{"compound": "orthorhombic Cs2Ni3Sb4", "space_group": "Cmcm", "method": "DFT (r2SCAN)", "ΔEf [eV atom⁻¹]": -0.2}